1. AgIr7 in P4/mmm, -1% biaxial strain in the (110) plane: DFT (PBEsol) (remark: without LO-TO splitting) highest optical phonon frequency at Γ 216 cm⁻¹
2. YCuSn in P4/nmm: r2SCAN+SOC mean atomic volume 22.0 Å^3/atom